rev-vdW-DF2 gives the reaction SiH2SiH2* → 2 SiH2* on Si-terminated C54-TiSi2(111) (remark: this method missed its lab check; the saddle has no imaginary mode on a rigid slab) a transition-state energy relative to the adsorbed reactant of 0.37 eV.